Simulation summary

We ran vdW-DF3-opt2 on the (101) surface of Ti5RhSb2 (space group I4/mcm) (11.5 Å film) (remark: doubtful: it includes the strain energy of another functional's geometry) and found that its surface energy is 1.75 J/m2. When NbVC (space group C2/m, #12) is calculated with PET-OMAD-S (machine-learned potential), the volume is 12.3 Å³/atom. We ran PBEsol on Hf substituting for Sc in ScRhPt2 (space group P4/mmm) (1 in 8) and found that its density of states within about 0.4 eV of the Fermi level is 0.758 states/eV per atom. We ran HSEsol on MgSn$_3$O$_4$ (space group I4mm, #107) and found that its calculated smallest direct gap is 2.302 eV. We ran r2SCAN on the YbPtGe(001) surface (space group Pnma, #62) (11.2 Å thick film) and found that its work function is 2.92 eV. We ran r2SCAN on a neutral Ni monovacancy ($\mathrm{V_{Ni}}$) in ScRuNiSi$_2$ (space group I$\bar{4}$m2, #119) (25 atoms/cell) and found that its mean outward shift of the defect site's first shell of neighbours is -0.213 Å and its largest shift of a host atom is 0.220 Å. When a neutral O monovacancy ($\mathrm{V_{O}}$) (site 2 of 3) in BaZrSiO$_5$ (space group C2/c, #15) (32 atoms/cell) is calculated with TM, the calculated widest gap near the Fermi level is 2.282 eV and the calculated gap between filled and empty levels is 2.282 eV. We ran r2SCAN on Ca$_2$BiSb (space group R3m, #160) and found that its lattice constant a is 4.932 Å and its lattice constant c is 19.39 Å.